Calculated properties

formula, case, functional, remark, initial-state O 1s binding-energy shift (relative to its element's mean in the defect-free film) [eV], initial-state O 1s binding-energy shift (relative to the same atom without the defect) [eV]
a-InGaZnO4 at a low density of 4.75 g/cm³, O atom (bonded to 1 In and 2 Ga; 3.52 Å from the defect) at interstitial H (charge -1; as H on metal; nearest metals Ga at 1.5 Å and In at 3.3 Å), r2SCAN, "not checked against measurements; a learned potential made the glass; usually not the lowest form at this charge; without the cell's charged background, about 0.2 eV higher per unit of positive charge; with the core hole its sign may differ", 0.25, 0.07